DFT results

| Crystal | Space group | Method | Remark | Result |
|---|---|---|---|---|
| WTi | No. 129 | PBEsol | - | density of states within about 0.2 eV of the Fermi level 1.450 states/eV per atom; mean Fermi velocity 3.275 10⁵ m/s; Drude plasma energy (mean over directions) 5.849 eV; Drude plasma energy (in the basal plane) 6.275 eV; Drude plasma energy (along c) 4.886 eV; resistivity times mean free path, ρλ (mean over directions) 5.866 10⁻¹⁶ Ω m² |
| Nb$_2$W$_5$Ta | No. 139 | r2SCAN | - | resistivity at 300 K 4.0 μΩ cm |
| MgCd2Zn3Se6 | Cm | PBEsol | - | transverse speed of sound in a polycrystal 1.988 km/s; elastic Debye temperature 227.8 K |
| AlKSbH | No. 160 | r2SCAN+D3(BJ) | doubtful: it includes the strain energy of another functional's geometry | formation energy -0.45 eV/atom |
| SiGeO$_4$ | No. 1 | DD-PBE0 | - | calculated band gap 8.59 eV |
| GeS2 | I-42d | HSE06 | without LO-TO splitting | highest zone-center phonon 411 cm-1 |
| KFrI$_2$ | No. 166 | PBEsol | - | elastic Debye temperature 97.31 K |
| InAl2P2Bi | I-4m2 | r2SCAN | - | volume 25.6 Å³/atom |